Simulation summary

r²SCAN+rVV10 with HSE06 band edges gives Si_N in C12H16CaK2N12O16 [#12] (site 8j at 0.1 0.27 0.59) (remark: further charges may be stable) an E(+3/+1) - E_VBM of 1.74 eV and an E_CBM - E(+3/+1) of 4.46 eV.
r2SCAN gives BiAl(BO3)2 [#5] (at 300 K) a percentage contribution of four-phonon processes to the scattering of heat-carrying phonons of 5 and a tunnelling contribution as a percentage of thermal conductivity of 5.
r²SCAN with HSE06 band edges gives Mn on Zn's site in Ag2ZnGeSe4 [I-4] (in the growth that favours it most) (remark: further charges may be stable) an E_form at the VBM (q = +2) of 0.75 eV, an E_form at the VBM (q = +1) of 0.26 eV and an E_form at the VBM (q = 0) of 0.00 eV.
r²SCAN+rVV10 predicts that Au (111) in contact with B-terminated ZrB2 (0001) has a min(W_sep, 2γ_metal) of 2.07 J/m2.